Simulation summary

r²SCAN predicts that Ce4CuOS6 in #186 has a formation enthalpy of -2.31 eV/atom.

r²SCAN predicts that LiHg3 in #194 has an interband imaginary permittivity ε″ at 3 eV of 8.1 and an interband imaginary permittivity ε″ at 5 eV of 2.2.

r2SCAN+U gives CrHfSnO6 in #163 a ⟨μ_spin(Cr)⟩ including induced moments of 2 μ_B.

r2SCAN shifted to the HSE06 gap gives CuInSb2S5 in #36 a calculated optical absorption onset relative to Eg of 0.44 eV, an energy at which direct absorption first reaches 10 per micrometre of 2.27 eV, a direct-transition absorption coefficient α(589 nm) of 2.3 per μm and a limiting efficiency of a 0.5-micrometre-thick solar cell based on the direct absorption spectrum of 17.8 %.

r2SCAN+rVV10 predicts that ZnGeF4 in C2/c has an in-plane electron effective mass of 0.67 m0, a conduction-band density-of-states effective mass of 1.1 m0, a Nc at 300 K of 2.7e+19 cm⁻³, a gap to the next-higher conduction band of 1.15 eV, an effective hole mass of 1.0 m0 and an in-plane mh* of 0.92 m0.

r²SCAN predicts that Y2AsSe in #123 has a Fermi-level DOS projected onto Y 4d orbitals (per eV per Y atom) of 0.50, a Fermi-level DOS projected onto As 4s orbitals (per eV per As atom) of 0.003, a Fermi-level DOS projected onto As 4p orbitals (per eV per As atom) of 0.084 and a Fermi-level DOS projected onto Se 4p orbitals (per eV per Se atom) of 0.061.

r²SCAN gives Ni5Pd4Pt in P4/mmm a shortest Ni–Pd distance of 2.61 Å and a shortest Ni–Pt distance of 2.61 Å.

r2SCAN+rVV10 gives LiH2SI in #51 a calculated direct band gap of 4.29 eV and a calculated electronic band gap Eg with SOC included of 3.83 eV.